Calculated properties

## β-Si3N4(0001) (NH2: 6.0 nm⁻², NH: 6.0 nm⁻²), etch step (*N)2(*NH)HfF + HF(g) + H2O(g) → (*N)2HfF2···*NH2 + H2O(g) (HF adding across the Hf-N back bond (to *NH), with H2O as the proton's relay; Hf in place of the reacting Si atom; the site also has a dative bond to *NH), 1.50 nm² cell
r²SCAN+rVV10 results
remark: not checked against measurements
E(slab with both reactants co-adsorbed) − E(slab) − ΣE(isolated molecules): -1.64 eV

## SiO2(101) (α-cristobalite, 4.9 F/nm²), etch step (*O)3SiF + HF(g) + NH3(g) → (*O)2SiF2 + *OH + NH3(g) (HF breaking the Si-O back bond, with NH3 as the proton's relay), 1.63 nm² cell
HSE06-D3(BJ)//r²SCAN+rVV10 results
remark: not checked against measurements
E(slab with both reactants co-adsorbed) − E(slab) − ΣE(isolated molecules): -1.01 eV
ΔE_rxn with reactants and products at infinite separation: -0.26 eV
final-state energy relative to the separated reactants (products still adsorbed): -0.69 eV
E_des of the gaseous product: 0.43 eV